DFT results

bare W(110), reaction C6H5S* + H2 → PhSH + H* at a full inhibitor layer of benzenethiol (bound by PhSH → C6H5S* + ½ H2; 2.0 per nm²), 1.48 nm² cell, gas at 10 Pa | transition-state theory on rev-vdW-DF2//r²SCAN+rVV10 (remark: r2SCAN+rVV10 missed its lab check on layers' densities and losses) | Ea,des of the gaseous product at 250 °C (Arrhenius) 2.48 eV | common logarithm of k_des in s⁻¹ for the volatile product at 250 °C -5.1